Simulation summary

Calculations on LaO3Y (11-20) [P3m1, #156] (film thickness 3.8 Å) with PW91 yield a valence band maximum below the vacuum level of 4.21 eV. Calculations on Na2Te (110) [Fm-3m, #225] (film thickness 10.2 Å) with HSE06@PBE yield a valence band maximum below the vacuum level of 5.20 eV. With PBE0@PBE, we obtain for Mg3P2 (111) [Pn-3m, #224] (film thickness 3.5 Å) a valence band maximum below the vacuum level of 5.13 eV. With DFT-r2SCAN, we obtain for wurtzite GeSi (10-10) [P63mc, #186] (10.3 Å thick hydrogen-passivated film) a valence band maximum below the vacuum level of 4.58 eV. Calculations on a sheet of 1T-SSeSn (2L) with DFT (LDA) (remark: doubtful) yield a valence band maximum below the vacuum level of 6.58 eV. Calculations on CdPbSeTe (11-20) [R3m, #160] (film thickness 8.5 Å) with rev-vdW-DF2 yield a valence band maximum below the vacuum level of 4.96 eV. With PBE+D3(BJ), we obtain for a sheet of Bi2SeTe2 [R3m, #160] (1 ML) (remark: doubtful) a valence band maximum below the vacuum level of 5.85 eV. Calculations on AlGa4InN6 (010) [Cm, #8] (film thickness 14.7 Å) with DFT-r2SCAN yield a valence band maximum below the vacuum level of 6.20 eV. With HSE06@PBE, we obtain for BiLiSeTe (100) [Pmn21, #31] (film thickness 6.7 Å) a valence band maximum below the vacuum level of 5.18 eV. Calculations on the (010) surface of Si2GeN4 [P21/m] (5.9 Å film) with DFT-HSE06 yield a valence band maximum below the vacuum level of 7.01 eV. With DFT-HSE06, we obtain for the (010) surface of LaYSc2O6 [Cm] (5.2 Å film) a valence band maximum below the vacuum level of 5.19 eV. Calculations on wurtzite InSb (11-20) [P63mc, #186] (film thickness 9.2 Å) with HSE03 yield a valence band maximum below the vacuum level of 5.06 eV. Experimentally, InSb (F-43m) has an ionisation energy of 4.77 eV (photothreshold). With PBE+D3(BJ), we obtain for a sheet of In6Te3Se2S [Cm] (1 layer) (remark: doubtful) a valence band maximum below the vacuum level of 5.21 eV. With DFT (LDA), we obtain for a sheet of CdCl2 [R-3m, #166] (5L) a valence band maximum below the vacuum level of 8.09 eV. With DFT-PBE, we obtain for the (11-20) surface of bromellite (BeO) (film thickness 10.8 Å) a valence band maximum below the vacuum level of 7.79 eV. With DFT-PBE, we obtain for Hg5Se2Te3 (100) [C2, #5] (film thickness 15.4 Å) a valence band maximum below the vacuum level of 5.43 eV.